Task: estimate the r²SCAN+U result for orthorhombic SrV3O7 (Pnma, No. 62) (calculated at 300 K).
Answer: cutoff frequency for 50% of the phonon heat transport in 100 nm grains 86 1/cm and cutoff frequency for 90% of the phonon heat transport in 100 nm grains 508 1/cm

Task: estimate the r²SCAN+U result for rhombohedral Ni2CoTeO6 (R3, No. 146).
Answer: maximum phonon frequency 700 1/cm, highest long-wavelength LO phonon frequency ωLO 688 1/cm, average phonon frequency ⟨ω⟩ 371 1/cm, equivalent Debye temperature for the first phonon frequency moment 711 K, max. phononic bandgap width 19 1/cm and ZPVE 68.9 meV per atom

Task: estimate the r²SCAN+U and HSE06 result for gamma-sodium ferrite (remark: signs depend on the cell's orientation).
Answer: d14 0.5 pC/N

Task: estimate the r²SCAN result for hexagonal MgNH (magnesium imide) (P6/m, No. 175).
Answer: shortest N–H distance 1.02 Å and shortest Mg–N distance 2.08 Å

Task: estimate the r²SCAN with spin–orbit coupling result for tetragonal Hf2ZrNi4Sb4 (I-42m, No. 121) (remark: The undoped crystal's own electrons and holes change the coefficient by 10 μV/K or more up to 10¹⁸ per cm³ at 600 K and up to 10¹⁹ at 900 K, and the second set's often at heavier doping and lower temperature too. Those values, of which some even have their sign reversed, hang on the gap, and on giving electrons and holes the same relaxation time. HSE06 gives these bands a gap of 0.87 eV).
Answer: Seebeck coefficient at zero doping and 600 K with 1/τ(E) ∝ DOS(E) -337 μV K⁻¹ and Seebeck coefficient at zero doping and 900 K with 1/τ(E) ∝ DOS(E) -290 μV K⁻¹

Q: What does HSE06 give for tetragonal Ca2CuO2Cl2 (CCOC) (I4/mmm, No. 139)?
A: The ion-clamped dielectric constant is 3.74, the real part of the refractive index is 1.93, the optical birefringence is 0.117, the normal-incidence reflectivity from ε∞ is 0.101 and the optical polarizability is 12.9 Å³ per formula unit.

Task: estimate the r²SCAN+U result for monoclinic MnFeP4O12 (manganese iron cyclotetraphosphate) (C2/c, No. 15) (remark: without LO-TO splitting).
Answer: highest-frequency Γ mode without LO–TO splitting 1319 1/cm

Experiment gives BaSe (Fm-3m) a formation enthalpy of -89 kcal/mol (298.15 K).
Task: estimate the r²SCAN+rVV10 result for cubic BaSe (barium monoselenide) (Pm-3m, No. 221).
Answer: E_f -2.2 eV atom⁻¹

Task: estimate the r²SCAN+rVV10 result for W2MoSe2S4 (P3m1) (remark: without LO-TO splitting).
Answer: highest-frequency Γ mode without LO–TO splitting 435 1/cm

Q: What does r²SCAN give for hexagonal LuAgSn (P-62m, No. 189)?
A: The temperature coefficient of resistance (TCR) at 300 K is 0.35 % per K, the electrical resistivity at 77 K is 9.4 μΩ·cm, the lowest 8 nm nanowire resistivity among the three axes at 300 K is 54 μΩ·cm, the 300 K current-weighted mean free path of conduction electrons is 16 nm, the Drude scattering time τ at 300 K is 31 fs and the κe (Wiedemann–Franz, 300 K) is 16 W/(m·K).

Task: estimate the r²SCAN+rVV10 and r²SCAN result for tetragonal In2GeS (I-42d, No. 122).
Answer: C11 70.2 GPa, C12 47.6 GPa, C13 44.5 GPa, C33 78.6 GPa, C44 31.2 GPa and C66 33.9 GPa

Q: What does r²SCAN with spin–orbit coupling give for positive charge carriers (holes) in double perovskite NaBa2IO6?
A: The Seebeck coefficient α for a doping density of 1e+18/cm³ at 600 K is 832 μV K⁻¹, the Seebeck coefficient α for a doping density of 1e+19/cm³ at 600 K is 633 μV K⁻¹, the Seebeck coefficient α for a doping density of 1e+20/cm³ at 600 K is 435 μV K⁻¹ and the Seebeck coefficient α for a doping density of 1e+21/cm³ at 600 K is 237 μV K⁻¹.

Task: estimate the r²SCAN+rVV10 result for orthorhombic Rb5Au3O2 (Pbam, No. 55) (calculated at 300 K).
Answer: cubic anharmonic force as a percentage of the harmonic force at classical thermal displacements 28, four-phonon percentage of the total scattering rate of heat-carrying phonons 18 and percent of lattice heat conduction due to interband phonon tunneling 28

Q: What does r²SCAN+rVV10 give for monoclinic Ba6SbP3 (P21/m, No. 11)?
A: The rms displacement of P along the a axis at 298 K is 0.137 Å, the rms vibrational amplitude of P in the b direction at 298 K is 0.128 Å and the rms displacement of P along c at 298 K is 0.131 Å.

Task: estimate the r²SCAN+U and HSE06 result for tetragonal BaCrF4 (I4/mcm, No. 140).
Answer: ion-clamped dielectric constant 2.27, lattice contribution to the static dielectric constant 4.57, real part of the refractive index 1.51, optical birefringence 0.007, normal-incidence reflectivity from ε∞ 0.041 and optical polarizability 7.20 Å³ per formula unit

Task: estimate the r²SCAN with spin–orbit coupling result for electrons as charge carriers in rhombohedral AgTaO3 (silver tantalate) (R3c, No. 161).
Answer: Seebeck coefficient α for a doping density of 1e+18/cm³ at 600 K -694 μV K⁻¹, Seebeck coefficient α for a doping density of 1e+19/cm³ at 600 K -496 μV K⁻¹, Seebeck coefficient α for a doping density of 1e+20/cm³ at 600 K -301 μV K⁻¹ and Seebeck coefficient α for a doping density of 1e+21/cm³ at 600 K -121 μV K⁻¹

Q: What does r²SCAN+U give for Mg6ZnCoO8 (P4/mmm)?
A: The rms atomic displacement of magnesium per Cartesian direction at 0 K is 0.047 Å, the rms atomic displacement of zinc per Cartesian direction at 0 K is 0.039 Å, the rms atomic displacement of cobalt per Cartesian direction at 0 K is 0.038 Å and the rms atomic displacement of oxygen per Cartesian direction at 0 K is 0.052 Å.

Q: What does r²SCAN+rVV10 give for SrCa2SnSe4 (P2/m)?
A: The average second-order on-site IFC of Sr atoms is 86 N/m, the average second-order on-site IFC of Ca atoms is 73 N/m, the average second-order on-site IFC of Sn atoms is 47 N/m and the average second-order on-site IFC of Se atoms is 73 N/m.

Task: estimate the r²SCAN+rVV10 result for monoclinic Ba5TeS4 (C2/m, No. 12) (calculated at 600 K).
Answer: median mean free path of heat-carrying phonons 24 nm, median heat-carrier speed 1.9 km/s and τ_median of heat-conducting phonons 11 ps

Q: What does r²SCAN give for gamma-magnesium orthogermanate?
A: The frequency ω of the strongest infrared-active mode is 404 1/cm, the highest infrared intensity among the vibrational modes is 2412 km/mol, the infrared intensity sum is 4270 km/mol and the largest ωLO among the polar modes is 807 1/cm.

Q: What does r²SCAN give for monoclinic KVP2S7 (C2, No. 5) (calculated at 300 K)?
A: The cubic anharmonic force as a percentage of the harmonic force at classical thermal displacements is 17, the four-phonon percentage of the total scattering rate of heat-carrying phonons is 30 and the percent of lattice heat conduction due to interband phonon tunneling is 38.

Task: estimate the r²SCAN with spin–orbit coupling result for positive charge carriers (holes) in cubic double perovskite Sr2AlSbO6.
Answer: Seebeck coefficient α for a doping density of 1e+18/cm³ at 300 K 705 μV K⁻¹, Seebeck coefficient α for a doping density of 1e+19/cm³ at 300 K 507 μV K⁻¹, Seebeck coefficient α for a doping density of 1e+20/cm³ at 300 K 312 μV K⁻¹ and Seebeck coefficient α for a doping density of 1e+21/cm³ at 300 K 138 μV K⁻¹

Q: What does r²SCAN give for tetragonal SiO2 (silicon(IV) oxide) (I-42d, No. 122)?
A: The powder d_eff is 0.35 pm/V, the max. d_SHG (all polarizations parallel) is 0.48 pm/V and the Miller's delta is 0.232 pm/V.

Q: What does r²SCAN give for CaIrO3-type magnesium metasilicate (calculated at 600 K)?
A: The lattice thermal conductivity κL in the a direction is 13 W/(m·K), the LTC along the b-axis is 4.8 W/(m·K) and the LTC along the c-axis is 8.5 W/(m·K).